Task: estimate the B3LYP-D4/C-PCM result for the second intermediate in the aqueous cleavage of the Si-O bond of Si(OH)2F-OSiH3 (a cluster model of SiO2) by acid hydrolysis with H3O⁺ (3 further explicit waters, etchant at 1 mol/L, associative path; at this point: adduct).
Answer: Si–O(leaving group) distance 1.898 Å

Q: What does B3LYP-D4/C-PCM give for the first transition state in the aqueous cleavage of the Si-O bond of Si(OH)3-OGe(OH)3 (a cluster model of SiGe's oxide) by H3PO4 (3 further explicit waters, etchant at 1 mol/L, associative path; at this point: Si-O forms)?
A: The Si–O(leaving group) distance is 1.652 Å, the magnitude of the imaginary frequency ν‡ is 121 cm^-1, the forming Si–O bond distance is 2.172 Å and the bond angle between the attacking and departing groups is 84 °.

Q: What does B3LYP-D4/C-PCM give for the first transition state in the aqueous cleavage of the Si-O bond of Si(OH)3-OHf(OH)3 (a cluster model of a silicate of Hf) by HF (3 further explicit waters, etchant at 1 mol/L, associative path; at this point: Si-F forms)?
A: The Si–O(leaving group) distance is 1.623 Å, the magnitude of the imaginary frequency ν‡ is 152 cm^-1, the forming Si–F bond distance is 2.075 Å and the bond angle between the attacking and departing groups is 87 °.

Q: What does B3LYP-D4/C-PCM give for the second intermediate in the aqueous cleavage of the Si-O bond of SiF3-OPO(OH)2 (a cluster model of phosphosilicate glass) by water (3 further explicit waters, in pure water, associative path; at this point: adduct)?
A: The Si–O(leaving group) distance is 1.765 Å.

Q: What does B3LYP-D4/C-PCM give for the second intermediate in the aqueous cleavage of the Si-O bond of Si(OH)3-OZr(OH)3 (a cluster model of a silicate of Zr) by HF with H3O⁺ (3 further explicit waters, etchant at 1 mol/L, its parts already together, associative path; at this point: adduct)?
A: The Si–O(leaving group) distance is 1.805 Å, the new Si–F bond length is 1.712 Å and the bond angle between the newly attached and departing groups is 179 °.

Q: What does B3LYP-D4/C-PCM give for the third transition state in the aqueous cleavage of the Si-O bond of Si(NH2)2(OH)-OSiH3 (a cluster model of silicon oxynitride) by water (helped by H3PO4) (3 further explicit waters, etchant at 1 mol/L, associative path; at this point: Si-O forms)?
A: The Si–O(leaving group) distance is 1.656 Å, the magnitude of the imaginary frequency ν‡ is 70 cm^-1, the forming Si–O bond distance is 2.892 Å and the bond angle between the attacking and departing groups is 173 °.

Task: estimate the ωB97X-D3(BJ) result for the reactant complex of the gas-phase reaction Hf(CH3O)3Cp + SiH(NH2)3 → HfH(CH3O)2Cp + Si(NH2)3(OCH3) (singlet; second reactant: a molecular model of a hydride on nitride; surface modeled: silicon nitride).
Answer: separation of the silicon and oxygen atoms between which the reaction forms a bond 2.81 Å and Si–O Mayer BO (bond made in the reaction) 0.04

Task: estimate the ωB97X-D3(BJ) result for the gas-phase reaction Si(CH3)2(N(CH3)2)2 + Si(OH)(NH2)3 → Si(CH3)2(N(CH3)2)(OSi(NH2)3) + HN(CH3)2 (second reactant: a molecular model of a silanol on nitride; surface modeled: silicon nitride).
Answer: Si-O bond length in the first product (bond formed by the reaction) 1.64 Å, Mayer bond order (MBO) of the newly formed Si–O bond in the first product 1.13, Hirshfeld charge q(Si) at the first product's reaction site 0.47 e, length of the newly formed H–N bond in the second product 1.01 Å and Mayer bond index for the H-N bond formed in the second product 0.98

Task: estimate the B3LYP-D4/C-PCM result for the second transition state in the aqueous cleavage of the Si-O bond of Si(OH)F2-OH by F⁻ (3 further explicit waters, etchant at 1 mol/L, associative path; at this point: Si-O forms).
Answer: Si–O(leaving group) distance 1.716 Å, magnitude of the imaginary frequency ν‡ 98 cm^-1, forming Si–O bond distance 2.470 Å and bond angle between the attacking and departing groups 81 °

Task: estimate the ωB97X-D3(BJ) result for gaseous Si(O)HMe⁻ (doublet, anion of: hydrido(methyl)oxosilicon).
Answer: R_Si–O 1.568 Å, silicon–hydrogen distance (centre to ligand) 1.537 Å, R_Si–C 1.921 Å, C–Si–H valence angle 102 °, C–Si–O valence angle 116 ° and H–Si–O valence angle 116 °

Q: What does B3LYP-D4/C-PCM give for the second transition state in the aqueous cleavage of the Si-O bond of Si(OH)3-OTi(OH)3 (a cluster model of a silicate of Ti) by OH⁻ (3 further explicit waters, etchant at 1 mol/L, associative path; at this point: Si-O breaks)?
A: The Si–O(leaving group) distance is 2.147 Å and the magnitude of the imaginary frequency ν‡ is 148 cm^-1.

Task: estimate the B3LYP-D4/C-PCM result for the fourth transition state in the aqueous cleavage of the Si-O bond of Si(OH)2-O in the ring Si(OH)2O(SiH2O)4 (a cluster model of SiO2) by HF with H3O⁺ (3 further explicit waters, etchant at 1 mol/L, its parts already together, associative path; at this point: Si-O breaks).
Answer: Si–O(leaving group) distance 2.209 Å and magnitude of the imaginary frequency ν‡ 122 cm^-1

Task: estimate the ωB97X-D3(BJ) result for the product complex of the gas-phase ligand exchange Pt(acac)2 + SiH2Cl2 → Pt(acac)Cl + SiH2ClOC(CH3)(CHC(CH3)(O)) (singlet; acac: acetylacetonate).
Answer: separation of the silicon and oxygen atoms between which the reaction forms a bond 1.71 Å and Si–O Mayer BO (bond made in the reaction) 1.59

Q: What does B3LYP-D4/C-PCM give for the TS2 structure for aqueous-phase Si–O scission of Si(OSiH$_3$)F$_2$-OSiH$_3$ (a molecular model of SiO$_2$) by the NH$_2$O⁻ anion (3 further explicit waters, etchant at 1 mol/L, associative path; at this point: Si-O forms)?
A: The Si–O(leaving group) distance is 1.720 Å, the magnitude of the imaginary frequency ν‡ is 88 cm^-1, the forming Si–O bond distance is 2.705 Å and the bond angle between the attacking and departing groups is 84 °.

Q: What does B3LYP-D4/C-PCM give for the first intermediate in the aqueous cleavage of the Si-O bond of SiF3-OSiH3 (a cluster model of SiO2) by OH⁻ with N(CH3)4⁺ (3 further explicit waters, etchant at 1 mol/L, its parts already together, associative path; at this point: adduct)?
A: The Si–O(leaving group) distance is 1.680 Å.

Q: What does B3LYP-D4/C-PCM give for the third transition state in the aqueous cleavage of the Si-O bond of SiF3-OGe(OH)3 (a cluster model of SiGe's oxide) by F⁻ (3 further explicit waters, etchant at 1 mol/L, associative path; at this point: 3 H transfers)?
A: The Si–O(leaving group) distance is 1.799 Å and the magnitude of the imaginary frequency ν‡ is 589 cm^-1.

Q: What does B3LYP-D4/C-PCM give for the first transition state in the aqueous cleavage of the Si-O bond of SiF-O at a corner of the cage Si4O6, whose other corners bear H (a cluster model of SiO2) by HF2⁻ (3 further explicit waters, etchant at 1 mol/L, associative path; at this point: Si-F forms)?
A: The Si–O(leaving group) distance is 1.639 Å, the magnitude of the imaginary frequency ν‡ is 30 cm^-1, the forming Si–F bond distance is 2.711 Å and the bond angle between the attacking and departing groups is 77 °.

Q: What does B3LYP-D4/C-PCM give for the intermediate formed during F⁻-induced Si–O scission of the SiO$_2$ model cluster Si(OSiH$_3$)$_2$Cl-OSiH$_3$ in water (3 further explicit waters, etchant at 1 mol/L, associative path; at this point: adduct)?
A: The Si–O(leaving group) distance is 1.633 Å, the new Si–F bond length is 1.728 Å and the bond angle between the newly attached and departing groups is 92 °.

Task: estimate the B3LYP-D4/C-PCM result for the third transition state in the aqueous cleavage of the Si-O bond of Si(OH)3-OSn(OH)3 (a cluster model of a silicate of Sn) by F⁻ (3 further explicit waters, etchant at 1 mol/L, associative path; at this point: Si-O breaks).
Answer: Si–O(leaving group) distance 2.241 Å and magnitude of the imaginary frequency ν‡ 152 cm^-1

Task: estimate the B3LYP-D4/C-PCM result for the solute Si(CH$_3$)$_3$-OCH$_2$CH$_3$ in liquid H2O (bond at the dash intact, prior to any attack).
Answer: Si–O(leaving group) distance 1.677 Å

Q: What does B3LYP-D4/C-PCM give for the second transition state in the aqueous cleavage of the Si-O bond of Si(CH3)(OH)2-OSiH3 (a cluster model of a low-k organosilicate) by water (helped by F⁻) (3 further explicit waters, etchant at 1 mol/L, associative path; at this point: Si-O breaks and H transfer)?
A: The Si–O(leaving group) distance is 2.294 Å and the magnitude of the imaginary frequency ν‡ is 179 cm^-1.

Q: What does B3LYP-D4/C-PCM give for the third transition state in the aqueous cleavage of the Si-O bond of Si(OSiH3)F2-OSiH3 (a cluster model of SiO2) by HF with H3PO4 (3 further explicit waters, etchant at 1 mol/L, its parts already together, associative path; at this point: Si-O breaks)?
A: The Si–O(leaving group) distance is 2.198 Å and the magnitude of the imaginary frequency ν‡ is 180 cm^-1.

Task: estimate the B3LYP-D4/C-PCM result for the first transition state in the aqueous cleavage of the Si-O bond of Si(OSiH3)2(SiH3)-OSiH3 (a cluster model of silicon's native oxide) by OH⁻ (3 further explicit waters, etchant at 1 mol/L, associative path; at this point: Si-O forms).
Answer: Si–O(leaving group) distance 1.640 Å, magnitude of the imaginary frequency ν‡ 68 cm^-1, forming Si–O bond distance 2.548 Å and bond angle between the attacking and departing groups 81 °

Task: estimate the B3LYP-D4/C-PCM result for TS1 for Si–O cleavage by NH$_3$ in the SiO$_2$ cluster model Si(OSiH$_3$)F$_2$-OSiH$_3$ in aqueous solution (3 further explicit waters, etchant at 1 mol/L, associative path; at this point: Si-N forms).
Answer: Si–O(leaving group) distance 1.598 Å, magnitude of the imaginary frequency ν‡ 49 cm^-1, forming Si–N bond distance 2.730 Å and bond angle between the attacking and departing groups 81 °